rigid-ion Morse (force field) run on monoclinic ZrGeSi₂O₈ (C2/m) finished: lowest optical phonon at the zone centre (negative if imaginary) = -229.9 cm⁻¹